Calculated properties

With ωB97M-V//ωB97X-D3(BJ), we obtain for gaseous NbFCl⁺ (cation of: chlorofluoroniobium) a spin multiplicity of the ground state of 3.